With RPBE on r2SCAN geometries, we obtain for interstitial Nb in Ti2AlC in P63/mmc (remark: not checked against measurements; it pushes an atom of Ti off its site) a Nb defect formation energy (reference: elemental bulk Nb) of 2.14 eV. With DD-PBE0 on r2SCAN geometries, we obtain for an extra Ta atom in amorphous Si3N4 (charge +4, Fermi level at mid-gap, mean over cells' lowest sites) (remark: not checked against measurements; a learned potential made the glass; the guest binds to a flaw of the glass in some cells) a solution energy relative to a free Ta atom of -3.20 eV. With RPBE on r2SCAN geometries, we obtain for Sc on Al's site in NiAl in Pm-3m (remark: not checked against measurements) a dissolution energy of Sc with elemental bulk Sc and Al as reference states of 0.52 eV. Calculations on Mo on Ta's site in TaB2 in P6/mmm with RPBE on r2SCAN geometries (remark: not checked against measurements) yield a dissolution energy of Mo with elemental bulk Mo and Ta as reference states of 1.05 eV. With RPBE on r2SCAN geometries, we obtain for indium incorporated on the aluminum sublattice (In$_{Al}$) in AlOs in Pm-3m, no. 221 (remark: not checked against measurements) a dissolution energy of In with elemental bulk In and Al as reference states of 2.65 eV. With r2SCAN, we obtain for rhodium incorporated on the silicon sublattice (Rh$_{Si}$) in TiSi (titanium monosilicide) in Pnma, no. 62 (chemical-potential range limited by precipitation of the pure elements or by vacancies forming spontaneously, without other compounds as competing phases) (remark: not checked against measurements) a solution energy of Rh under Ti-rich conditions, relative to bulk Rh of -0.67 eV and a solution energy of Rh under Si-rich conditions, relative to bulk Rh of 0.94 eV. Calculations on cadmium incorporated on the silicon sublattice (Cd$_{Si}$) in Ni$_{2}$Si (dinickel silicide) in Pnma, no. 62 with optB86b-vdW on r2SCAN geometries (remark: not checked against measurements) yield a dissolution energy of Cd with elemental bulk Cd and Si as reference states of 2.03 eV. Calculations on scandium incorporated on the silicon sublattice (Sc$_{Si}$) in TiSi$_{2}$ (titanium disilicide) in Cmcm, no. 63 (lowest-energy inequivalent site, rich limits bounded by the elemental phases or spontaneous vacancy formation, competing compounds not considered) with r2SCAN (remark: not checked against measurements) yield a solution energy of Sc under Ti-rich conditions, relative to bulk Sc of -0.08 eV and a solution energy of Sc under Si-rich conditions, relative to bulk Sc of 0.63 eV. Calculations on B trapped at a vacancy of Al in Ta2AlC in P63/mmc (B next to 4 Al and 6 Ta, including the vacancy's formation, B taken from B2H6 with release of H2, removed Al referred to the pure element) with RPBE on rescaled r2SCAN geometries (remark: not checked against measurements) yield a solution energy without ZPE correction of 2.63 eV and a dissolution energy with r2SCAN zero-point correction of 2.25 eV. Calculations on an extra Nb atom in amorphous Si3N4 (charge +2, Fermi level at mid-gap, mean over cells' lowest sites) with r2SCAN (remark: not checked against measurements; a learned potential made the glass; the guest binds to a flaw of the glass in some cells) yield an E$_{sol}$ vs. bulk Nb of 1.77 eV and a solution energy relative to a free Nb atom of -4.65 eV. Calculations on manganese incorporated on the gold sublattice (Mn$_{Au}$) in AuAl$_{2}$ (purple plague) in Fm-3m, no. 225 (chemical-potential range limited by precipitation of the pure elements or by vacancies forming spontaneously, without other compounds as competing phases) with RPBE on r2SCAN geometries (remark: not checked against measurements) yield a solution energy of Mn under Au-rich conditions, relative to bulk Mn of 1.71 eV and a solution energy of Mn under Al-rich conditions, relative to bulk Mn of 0.46 eV. Calculations on a single interstitial Nb atom in a-Ta$_{40}$W$_{35}$Si$_{25}$ (largest interstitial voids as initial sites, relaxed, arithmetic mean over sites) with PBEsol on r2SCAN geometries (remark: not checked against measurements; a learned potential made the glass; the glass settled further at some sites) yield an E$_{sol}$ vs. bulk Nb of 1.21 eV. With r2SCAN+rVV10 on rescaled r2SCAN geometries, we obtain for interstitial Cl in W in Pm-3n (most stable site, Cl next to 5 W, Cl taken from HCl with release of H2) (remark: not checked against measurements) a solution energy without ZPE correction of 7.15 eV and a dissolution energy with r2SCAN zero-point correction of 7.19 eV. Calculations on a single interstitial Li atom in a-TeO$_{2}$ (charge state +1, E$_{F}$ at midgap, averaged over the lowest-energy site of each cell) with HSE06 on r2SCAN geometries (remark: not checked against measurements; a learned potential made the glass) yield a solution energy relative to a free Li atom of -4.46 eV. With r2SCAN, we obtain for osmium in an interstitial position (Os$_{i}$) in VN (vanadium nitride) in P-6m2, no. 187 (remark: not checked against measurements; it pushes an atom of V off its site) an Os defect formation energy (reference: elemental bulk Os) of 13.17 eV. With rev-vdW-DF2 on r2SCAN+rVV10 geometries, we obtain for one NO molecule in normal-density SiO$_{2}$ continuous random network generated by bond switching (min.-energy site, 1 cell, d(center–nearest atom) = 3 Å in pristine glass, min. contact d(N···O) = 2.77 Å) (remark: not checked against measurements; the glass is a bond-switching model; the search can miss sites where the gas takes an electron or reacts) a solution energy (relative to the free gas, negative if bound) of -0.30 eV. Calculations on beryllium incorporated on the silicon sublattice (Be$_{Si}$) in NiSi$_{2}$ (nickel disilicide) in Fm-3m, no. 225 (chemical-potential range limited by precipitation of the pure elements or by vacancies forming spontaneously, without other compounds as competing phases) with PBEsol on r2SCAN geometries (remark: not checked against measurements) yield a solution energy of Be under Ni-rich conditions, relative to bulk Be of -1.10 eV and a solution energy of Be under Si-rich conditions, relative to bulk Be of -0.42 eV. Calculations on one He atom in amorphous MgAl2O4 (at one cell's lowest site, centred 2.47 Å from the nearest atom of the undisturbed glass, closest contact He to Al 2.49 Å) with r2SCAN on r2SCAN+rVV10 geometries (remark: not checked against measurements; a learned potential made the glass) yield a solution energy (relative to the free gas, negative if bound) of 0.29 eV. Calculations on cadmium incorporated on the boron sublattice (Cd$_{B}$) in TiB$_{2}$ (titanium diboride) in P6/mmm, no. 191 with RPBE on r2SCAN geometries (remark: not checked against measurements; may not be converged with the cell's size) yield a dissolution energy of Cd with elemental bulk Cd and B as reference states of 8.24 eV. Calculations on Cr on Ni's site in Ni3Si in Pm-3m (rich limits set by the pure elements or spontaneous vacancies, ignoring other compounds) with r2SCAN (remark: not checked against measurements) yield a solution energy of Cr under Ni-rich conditions, relative to bulk Cr of 0.72 eV and a solution energy of Cr under Si-rich conditions, relative to bulk Cr of 0.14 eV. With r2SCAN on r2SCAN+rVV10 geometries, we obtain for one triplet O2 molecule in vitreous CaMgSi$_{2}$O$_{6}$ (min.-energy site, 1 cell, d(center–nearest atom) = 1.71 Å in pristine glass, min. contact d(O···Ca) = 2.46 Å) (remark: not checked against measurements; a learned potential made the glass; bonds of the glass change; the search can miss sites where the gas takes an electron or reacts) a solution energy (relative to the free gas, negative if bound) of 0.64 eV. With PBEsol on rescaled r2SCAN geometries, we obtain for Br at a vacancy trap on the Rh sublattice of RhAl (rhodium aluminide) in Pm-3m, no. 221 (Br coordinated by 8 Al and 6 Rh, vacancy formation energy included, Br from HBr releasing H$_{2}$, removed Rh referenced to elemental Rh) (remark: not checked against measurements) a solution energy without ZPE correction of 5.85 eV and a dissolution energy with r2SCAN zero-point correction of 5.84 eV. Calculations on Fe on Al's site in ScAl in Pm-3m (rich limits set by the pure elements or spontaneous vacancies, ignoring other compounds) with optB86b-vdW on r2SCAN geometries (remark: not checked against measurements) yield a solution energy of Fe under Sc-rich conditions, relative to bulk Fe of -0.47 eV and a solution energy of Fe under Al-rich conditions, relative to bulk Fe of 0.48 eV. Calculations on cadmium in an interstitial position (Cd$_{i}$) in N$_{2}$TaTi in I4$_{1}$/amd, no. 141 (chemically ordered alloy) with RPBE on r2SCAN geometries (remark: not checked against measurements; it pushes an atom of Ta off its site) yield a Cd defect formation energy (reference: elemental bulk Cd) of 11.67 eV.